Crystal	System	Method	Remark	Initial-state O 1s binding-energy shift (relative to its element's mean in the defect-free film) [eV]	Initial-state O 1s binding-energy shift (relative to the same atom without the defect) [eV]
amorphous InGaZnO4	O atom (bonded to 2 In and 2 Zn; 3.44 Å from the defect) at interstitial H (charge -1; as a hydroxyl; nearest metals Zn at 2.4 Å, Zn at 2.6 Å, In at 2.8 Å, In at 2.8 Å and In at 2.9 Å)	r2SCAN	not checked against measurements; a learned potential made the glass; it may ionize in a larger cell; metals trap two of the electrons, and in HSE06 such forms are almost never as stable as charge +1; without the cell's charged background, about 0.2 eV higher per unit of positive charge; with the core hole its sign may differ	-0.30	0.08